DFT results

rhombohedral Al4C3, 8 GPa; PBEsol on HSE06 bands + SOC (remark: doubtful); out-of-plane (c-axis) hole mobility at room temperature: 10.36 cm² V⁻¹ s⁻¹